Calculated properties

crystal & space group & method & formation energy referenced to the I$\bar{4}$ phases of Cu$_2$ZnSnS$_4$ and Cu$_2$CdSnS$_4$ [meV atom⁻¹] \\
\hline
Cu$_4$ZnCdSn$_2$S$_8$ & C2 & HSE06 & 3.688 \\